DFT results

LAK run on Al2Si (P4/nmm), on the lattice of Mg2Si finished: density of electronic states g(E) within roughly 0.2 eV on either side of the Fermi level = 0.462 states/eV per atom
DFT-PBEsol run on NbO2At (#63) finished: density of electronic states g(E) within roughly 0.2 eV on either side of the Fermi level = 0.122 states/eV per atom
DFT-r2SCAN run on CuAuZr2 (#139) finished: density of electronic states g(E) within roughly 0.2 eV on either side of the Fermi level = 1.002 states/eV per atom, average electron speed at the Fermi level = 4.778 10⁵ m/s, Drude plasma energy ħω_p along the c axis = 5.832 eV, ρ × λ (directional average) = 6.696 10⁻¹⁶ Ω m², basal-plane resistivity scaling figure of merit (ρ_0λ) = 6.010 10⁻¹⁶ Ω m², c-axis resistivity scaling figure of merit (ρ_0λ) = 8.678 10⁻¹⁶ Ω m²
MS-PBEl run on Li3Nb4 (#191) (remark: doubtful) finished: density of electronic states g(E) within roughly 0.2 eV on either side of the Fermi level = 1.036 states/eV per atom
HISS+SOC run on InCuNiHf (#216), -3% biaxial strain in the (001) plane finished: density of electronic states g(E) within roughly 0.2 eV on either side of the Fermi level = 0.275 states/eV per atom, average electron speed at the Fermi level = 5.835 10⁵ m/s, ΔE vs. the undeformed cell = 16.47 meV/atom, mean in-plane stress (negative in compression) = -5.415 GPa
DFT-PBEsol run on Nb2CrFe (Fm-3m) finished: density of electronic states g(E) within roughly 0.2 eV on either side of the Fermi level = 0.659 states/eV per atom, shear modulus (VRH average) = 85.54 GPa, VRH-averaged elastic modulus E = 228.5 GPa, C11 = 422.9 GPa, C12 = 135.7 GPa, C44 = 59.65 GPa
optB88-vdW run on GaZnLa (#46), on the lattice of LaZnAl finished: density of electronic states g(E) within roughly 0.2 eV on either side of the Fermi level = 0.445 states/eV per atom
DFT-r2SCAN run on Ni2Cr (#71), on the lattice of MoNi2 finished: density of electronic states g(E) within roughly 0.2 eV on either side of the Fermi level = 1.032 states/eV per atom, average electron speed at the Fermi level = 2.596 10⁵ m/s
DFT-PBEsol run on ZrSc2N3 (#71), -0.5% uniaxial strain along [010] finished: density of electronic states g(E) within roughly 0.2 eV on either side of the Fermi level = 0.185 states/eV per atom, ΔE vs. the undeformed cell = 0.406 meV/atom, uniaxial stress (+ tensile, − compressive) = -2.361 GPa
AM05 run on Cu3Cr (#225) (remark: not the ground state) finished: density of electronic states g(E) within roughly 0.2 eV on either side of the Fermi level = 0.625 states/eV per atom, average electron speed at the Fermi level = 3.930 10⁵ m/s, spin polarization near the Fermi level = 7.96 %, maximum atom-resolved spin moment = 3.029 Bohr magnetons
DFT-r2SCAN run on Al5Cu3 (#10) finished: density of electronic states g(E) within roughly 0.2 eV on either side of the Fermi level = 0.272 states/eV per atom
DFT-PBEsol run on Ti6O (P-31m), -2% uniaxial strain along [11-20] finished: density of electronic states g(E) within roughly 0.2 eV on either side of the Fermi level = 0.778 states/eV per atom, ΔE vs. the undeformed cell = 3.057 meV/atom, uniaxial stress (+ tensile, − compressive) = -3.143 GPa
DFT-PBEsol run on NbCo2B4 (Immm) finished: density of electronic states g(E) within roughly 0.2 eV on either side of the Fermi level = 0.285 states/eV per atom, shear modulus (VRH average) = 205.6 GPa, VRH-averaged elastic modulus E = 504.9 GPa, VRH Poisson's ratio = 0.228, v_L (polycrystal) = 8.962 km/s, polycrystalline transverse sound velocity = 5.319 km/s
DFT-PBEsol run on fcc Ag, +2% uniaxial strain along [110], other dimensions held finished: density of electronic states g(E) within roughly 0.2 eV on either side of the Fermi level = 0.266 states/eV per atom, average electron speed at the Fermi level = 14.09 10⁵ m/s, Drude ħω_p (rms average over x, y and z) = 9.143 eV, ρ × λ (directional average) = 8.426 10⁻¹⁶ Ω m², ΔE vs. the undeformed cell = 3.321 meV/atom, uniaxial stress (+ tensile, − compressive) = 3.279 GPa; vs experimental value: unstrained Ag (Fm-3m): plasma energy 8.88 eV (Drude fit to reflectance)
DFT-PBEsol run on PbRh5CoMo (#47) finished: density of electronic states g(E) within roughly 0.2 eV on either side of the Fermi level = 0.795 states/eV per atom, shear modulus (VRH average) = 125.5 GPa, VRH-averaged elastic modulus E = 321.6 GPa, VRH Poisson's ratio = 0.282, v_L (polycrystal) = 5.684 km/s, polycrystalline transverse sound velocity = 3.134 km/s
DFT-r2SCAN run on MgZr2ScN (#123), +0.8% biaxial strain in the (001) plane finished: density of electronic states g(E) within roughly 0.2 eV on either side of the Fermi level = 0.452 states/eV per atom, ΔE vs. the undeformed cell = 2.071 meV/atom, mean in-plane stress (negative in compression) = 2.175 GPa
revTPSS run on Pt2ScYMg (#119), +1.5% biaxial strain in the (001) plane, other dimensions held finished: density of electronic states g(E) within roughly 0.2 eV on either side of the Fermi level = 0.730 states/eV per atom
AM05 run on hexagonal Pd2Ge (P-62m), +1% biaxial strain in the (0001) plane finished: density of electronic states g(E) within roughly 0.2 eV on either side of the Fermi level = 0.247 states/eV per atom
DFT-PBEsol run on In4LaCa (#44), -2% uniaxial strain along [100] finished: density of electronic states g(E) within roughly 0.2 eV on either side of the Fermi level = 0.544 states/eV per atom, ΔE vs. the undeformed cell = 2.248 meV/atom, uniaxial stress (+ tensile, − compressive) = -1.380 GPa
SG4 run on SnIn2Ni3 (#191) finished: density of electronic states g(E) within roughly 0.2 eV on either side of the Fermi level = 0.556 states/eV per atom
DFT-HSE06 run on Ru2Al3 (#164) finished: density of electronic states g(E) within roughly 0.2 eV on either side of the Fermi level = 0.217 states/eV per atom
mTASK run on NbIr (Cmcm) finished: density of electronic states g(E) within roughly 0.2 eV on either side of the Fermi level = 0.601 states/eV per atom, average electron speed at the Fermi level = 4.527 10⁵ m/s
DFT (LDA) run on GeZr3C3Sn (#25) finished: density of electronic states g(E) within roughly 0.2 eV on either side of the Fermi level = 0.486 states/eV per atom
HSEsol run on LaCu2Pt3 (Cmmm) finished: density of electronic states g(E) within roughly 0.2 eV on either side of the Fermi level = 0.311 states/eV per atom